DFT results

* zircon-type lutetium arsenate: DD-r2SCANH with spin-orbit coupling calculated energy gap 7.6 eV
* CsGa27Ge25Te26 (#146): r2SCAN+rVV10 density 4.82 g/cm³, energy above the lowest-energy combination of other phases 22 meV/atom, E_coh 3.44 eV per atom
* KPt2AlO6 (#162): r2SCAN+rVV10 density 6.11 g/cm³, energy above the lowest-energy combination of other phases 29 meV/atom, E_coh 4.95 eV per atom
* LiCo2TeO6 (#43): r2SCAN+U (remark: the magnetic order is undecided) magnetic moment per atom 0.3 μ_B/atom
* CsRuF3 (#221): r²SCAN density 6.15 g/cm³, energy above the lowest-energy combination of other phases 365 meV/atom, E_coh 3.91 eV per atom
* Li13Ni2N4 (#156): r²SCAN enthalpy of formation -0.3 eV per atom
* FeMoO4Br (Imm2): r2SCAN+U+rVV10 maximum local moment m_max 3.86 μB, magnetisation μ0M 0.00 T, energy of the lowest non-ferromagnetic order relative to the ferromagnetic state -14 meV per magnetic atom
* EuPdH3 (#221): GGA-PBE maximum local moment m_max 6.68 μB, magnetisation μ0M 1.47 T, abs((N_↑ − N_↓)/(N_↑ + N_↓)) at EF 73 %, energy of the lowest non-ferromagnetic order relative to the ferromagnetic state 6 meV per magnetic atom